First-principles data

| compound | symmetry | system | functional | isotropic ¹³C hyperfine coupling a [MHz] | axial ¹³C hyperfine coupling b (A∥ = a + 2b) [MHz] | net spin on the atom (in its Voronoi cell) [electrons] |
|---|---|---|---|---|---|---|
| cubic C | Fd-3m | lattice vacancy complexed with a magnesium substitutional, charge -2, spin 1, about D3d symmetry, nucleus: C with 4 C at 1.50 to 1.55 Å, 1.5 Å from the atom with the most spin, mean of 12 alike | PBEsol on HSE06 geometries | -2.34 | 0.67 | 0.008 |
| 3C-SiC | F-43m | cobalt atom occupying a silicon lattice site, 3C polytype, charge -2, spin 3/2, about Td symmetry, nucleus: C with 4 Si at 1.87 to 1.90 Å, 4.77 Å from the atom with the most spin, mean of 12 alike | PBEsol on HSE06 geometries | 6.60 | 0.45 | 0.013 |